orthorhombic thorium disulfide (001) on rhombohedral alumina(0001)
functional: r²SCAN+rVV10
work of separation: 1.27 J/m²
shortest distance across: 2.16 Å
interface dipole: 1.92 eV

orthorhombic strontium zinc oxide (001) on ilmenite-type calcium stannate (0001)
functional: r²SCAN+rVV10
work of separation: 0.879 J/m²
shortest distance across: 2.26 Å
interface dipole: 2.30 eV

R-3m NaYS2(10-11) on Pnma MoO3(100)
functional: r²SCAN+rVV10
work of separation: 0.336 J/m²
shortest distance across: 2.15 Å
interface dipole: -1.27 eV

body-centered tetragonal indium(110) on tetragonal MnIr(110)
functional: r²SCAN+rVV10
work of separation: 2.92 J/m²
shortest distance across: 2.69 Å
contact potential: -0.805 eV

P6/mmm NdGa2(0001) on Im-3m W(110), fit 2
functional: r²SCAN+rVV10
work of separation: 3.75 J/m²
shortest distance across: 2.56 Å
contact potential: -0.485 eV

body-centered tetragonal indium(001) on hexagonal ZrNi3(10-11), fit 4
functional: r²SCAN+rVV10
work of separation: 3.31 J/m²
shortest distance across: 2.49 Å
contact potential: -0.574 eV

orthorhombic barium carbonate (100) on indium monoselenide (0001) (P63/mmc)
functional: r²SCAN+rVV10
work of separation: 0.237 J/m²
shortest distance across: 3.04 Å
interface dipole: 0.0319 eV

Fm-3m ThO2(110) on F-43m AlP(110)
functional: r²SCAN+rVV10
work of separation: 1.90 J/m²
shortest distance across: 1.82 Å
interface dipole: -3.62 eV